Simulation summary

HSE06 run on NaLaHf2O6 (Amm2) finished: theoretical bandgap energy = 5.29 eV
optB88-vdW run on GeTiO4 (Cmmm) finished: theoretical bandgap energy = 1.17 eV
PBE run on rutile hafnia, uniaxial strain ε = +2% along [110] finished: theoretical bandgap energy = 3.97 eV; vs observed: unstrained HfO2 (phase not stated): band gap = 5.8 eV
PBE+rVV10L run on SnZrS3Se (P3m1) finished: theoretical bandgap energy = 0.41 eV
TPSS run on InCsOS (Pmm2) finished: theoretical bandgap energy = 0.55 eV
r2SCAN run on RbCuAlN2 (P-4m2), +1% biaxial strain in the (001) plane finished: theoretical bandgap energy = 0.00 eV
PBEsol run on Nb3Sc (P2/m), uniaxial strain ε = -1% along [100] finished: theoretical bandgap energy = 0.00 eV
GFN1-xTB (tight binding) run on 14H-silicon carbide, (0001) biaxial strain, ε∥ = +1.6%, ε⊥ = 0 finished: theoretical bandgap energy = 2.18 eV; vs observed: unstrained SiC (phase not stated): band gap = 2.86 eV (298 K, one of two polymorphs)